DFT-PBEsol gives As$_{3}$GaIn$_{7}$N$_{5}$ [#156] a formation energy from the elements of 0.05 eV/atom.

DFT-PBEsol predicts that AlO$_{4}$W [#12] ((001) biaxial strain, ε$_{∥}$ = +2.4%, ε$_{⊥}$ = 0) has a total energy per atom referenced to zero strain of 19.38 meV per atom and an average in-plane normal stress (+ tensile, − compressive) of 12.87 GPa.

rVV10 gives GeMn$_{2}$Rh$_{3}$ [#164] (at a pressure of 3 GPa) a net spin moment of 1.50 μ_B/atom.

TPSS gives MoNb$_{3}$W$_{4}$ [#123] (-3% [110] uniaxial strain) a N(E) within ~0.2 eV of E$_{F}$ of 0.473 states/eV per atom, a total energy per atom referenced to zero strain of 13.12 meV per atom and a uniaxial tensile stress (negative in compression) of -8.480 GPa.

DFT-r2SCAN predicts that KReBr6 [R-3] has a mean atomic volume of 33.4 Å³/atom.

GLLB-SC predicts that LN-type O$_{3}$SnZn (+3.6% strain along [1$\bar{1}$00], no Poisson relaxation) has a calculated minimum direct energy gap of 2.887 eV. Measurements on unstrained O3SnZn (R3c) find a band gap of 3.4 eV.

DFT (LDA) predicts that MnPb2 [I4/mcm] (remark: not the ground state) has a C$_{13}$ of 39.81 GPa, a C$_{33}$ of 115.7 GPa, a C$_{44}$ of 27.13 GPa, a Γ-point frequency of the computational cell's topmost phonon branch of 176.1 cm⁻¹, a highest spin moment of any atom of 2.800 μ_B and a local orbital moment on the most magnetic species of 0.082 μ_B.

RPA@r2SCAN predicts that Hf$_{2}$N [#141] has a formation energy from the elements of -1.20 eV/atom.